First-principles data

LDA run on trigonal Al₂InNAs₂ (P3m1, no. 156), (112̄0) facet, 3.9 Å thin film finished: electron affinity χ = 3.90 eV
HSE12 run on monoclinic AuYSrSe₃ (P2₁/m, no. 11), (010) facet, 8.2 Å thin film finished: electron affinity χ = 3.26 eV
HSE run on MgO (P63mc), (11-20) surface, 4.9 Å film finished: electron affinity χ = 2.15 eV [measured: MgO (Fm-3m): electron affinity 1 eV]
GGA-PBEsol run on tetragonal ordered GaP₀.₅Sb₀.₅ (I4̄2d, no. 122), (110) facet, 12.3 Å thin film finished: electron affinity χ = 4.14 eV
rSCAN run on AlGaN2 (P3m1), (11-20) surface, 7.9 Å film finished: electron affinity χ = 3.42 eV
HSE run on tetragonal AlNiNO (P4/nmm, no. 129), (101) facet, 6.3 Å thin film (remark: doubtful) finished: electron affinity χ = 3.79 eV
vdW-DF3-opt1 run on orthorhombic LaMgNO (Pca2₁, no. 29), (100) facet, 14.2 Å thin film finished: electron affinity χ = 2.13 eV
rVV10 run on rhombohedral titanium dichloride (TiCl₂) (R3m, no. 160), ultrathin sheet, layer count 4 (remark: doubtful) finished: electron affinity χ = 3.73 eV
r2SCAN+rVV10 run on Pd2SeS3 (Pc), sheet, 2 layers finished: electron affinity χ = 4.72 eV
r2SCAN+D3(BJ) run on orthorhombic AlIn₂NP₂ (Imm2, no. 44), (010) facet, 9.8 Å thin film finished: electron affinity χ = 4.25 eV
LAK run on rhombohedral nickel dioxide (NiO₂) (R3̄m, no. 166), ultrathin sheet, 1 ML finished: electron affinity χ = 6.92 eV
HISS run on monoclinic Sn₅S₆ (C2/m, no. 12), (010) facet, 11.2 Å thin film finished: electron affinity χ = 4.19 eV
rVV10 run on triclinic indium(III) telluride (In₂Te₃) (P1, no. 1), ultrathin sheet, layer count 3 (remark: doubtful) finished: electron affinity χ = 5.32 eV
r2SCAN+rVV10 run on trigonal NiSrTeO₆ (P312, no. 149), (112̄0) facet, 5.0 Å thin film finished: electron affinity χ = 5.65 eV
HSE12s run on tetragonal ZrBaN₂ (P4/nmm, no. 129), (100) facet, 4.1 Å thin film finished: electron affinity χ = 1.22 eV
HSE run on HgGeSe (P3m1), (11-20) surface, 7.9 Å film (remark: doubtful: this k-mesh is coarse for a metal) finished: electron affinity χ = 3.80 eV